Simulation summary

Q: What does WC give for a (001) film of ScN (about 11 Å thick, with Ti for the outermost Sc)?
A: The near-Fermi-level density of states (DOS, window half-width ≈ 0.2 eV) is 0.305 states/eV per atom.

Q: What does DFT-LDA give for the (11-20) surface of NiCuIn (P3m1) (6.5 Å film)?
A: The near-Fermi-level density of states (DOS, window half-width ≈ 0.2 eV) is 0.591 states/eV per atom.

Q: What does DFT (PBE) give for HfTiH4 (R-3m)?
A: The near-Fermi-level density of states (DOS, window half-width ≈ 0.2 eV) is 0.384 states/eV per atom, the elastic stiffness coefficient c11 is 176.9 GPa, the elastic stiffness coefficient c12 is 143.4 GPa, the elastic stiffness coefficient c13 is 108.3 GPa, the elastic stiffness coefficient c33 is 210.6 GPa and the elastic stiffness coefficient c44 is -1.27 GPa.

Q: What does DFT (PBEsol) give for the (110) surface of LiPd2Sn (Fm-3m) (thickness t = 6.6 Å)?
A: The near-Fermi-level density of states (DOS, window half-width ≈ 0.2 eV) is 0.439 states/eV per atom.

Task: estimate the r2SCAN meta-GGA result for the (11-20) surface of CdSnAs2 (R-3m) (8.0 Å film).
Answer: near-Fermi-level density of states (DOS, window half-width ≈ 0.2 eV) 0.413 states/eV per atom

Task: estimate the DFT (PBE) result for the (110) surface of TiTaO4 (I41md) (thickness t = 7.1 Å) (remark: doubtful).
Answer: near-Fermi-level density of states (DOS, window half-width ≈ 0.2 eV) 0.252 states/eV per atom and near-E_F spin polarization 25.91 %

Task: estimate the DFT (PBE) result for the (001) surface of MoAl12 (Im-3) (thickness t = 11.3 Å).
Answer: near-Fermi-level density of states (DOS, window half-width ≈ 0.2 eV) 0.447 states/eV per atom

Q: What does BLYP give for Li (Im-3m)?
A: The near-Fermi-level density of states (DOS, window half-width ≈ 0.2 eV) is 0.485 states/eV per atom and the mean magnitude of the group velocity on the Fermi surface is 8.279 10⁵ m/s.

Q: What does WC give for a (110)-oriented slab of TiFe (~12 Å thick, outermost Fe replaced by Cr)?
A: The near-Fermi-level density of states (DOS, window half-width ≈ 0.2 eV) is 0.805 states/eV per atom.

Task: estimate the r2SCAN+rVV10 result for the (010) surface of Ta2VC3 (C2/c) (thickness t = 4.6 Å).
Answer: near-Fermi-level density of states (DOS, window half-width ≈ 0.2 eV) 0.499 states/eV per atom

Task: estimate the DFT (PBE) result for the (11-20) surface of MgFeB4 (P6/mmm) (9.0 Å film).
Answer: near-Fermi-level density of states (DOS, window half-width ≈ 0.2 eV) 0.432 states/eV per atom, near-E_F spin polarization 7.31 % and largest on-site spin moment 2.032 μB

Q: What does PBE+D3(BJ) give for the (0001) surface of alpha-Mg (thickness t = 10.3 Å) (remark: doubtful)?
A: The near-Fermi-level density of states (DOS, window half-width ≈ 0.2 eV) is 0.482 states/eV per atom.

Q: What does DFT (PBEsol) give for the (010) surface of WNbO4 (Cmmm) (thickness t = 10.6 Å)?
A: The near-Fermi-level density of states (DOS, window half-width ≈ 0.2 eV) is 0.451 states/eV per atom.

Task: estimate the r2SCAN+rVV10 result for SiC (P63/mmc).
Answer: near-Fermi-level density of states (DOS, window half-width ≈ 0.2 eV) 0.087 states/eV per atom

Q: What does WC give for the (110) surface of B2 CoFe (Pm-3m) (11.9 Å film)?
A: The near-Fermi-level density of states (DOS, window half-width ≈ 0.2 eV) is 0.656 states/eV per atom and the largest on-site spin moment is 2.829 μB.

Q: What does DFT (PBEsol) give for the (100) surface of W2MoSi6 (C2/m) (3.9 Å film)?
A: The near-Fermi-level density of states (DOS, window half-width ≈ 0.2 eV) is 0.854 states/eV per atom.